{"compound": "α-quartz GeO2", "space_group": "P3121", "system": "vanadium (V, which isn't a vacancy) on Ge's site", "method": "r2SCAN", "shortest V–O bond length, q = +1 [Å]": 1.72, "displacement of V from the lattice site in charge state +1 [Å]": 0.00, "shortest V–O bond length, q = 0 [Å]": 1.78, "displacement of V from the lattice site in charge state 0 [Å]": 0.02, "shortest V–O bond length, q = -1 [Å]": 1.87, "displacement of V from the lattice site in charge state -1 [Å]": 0.06}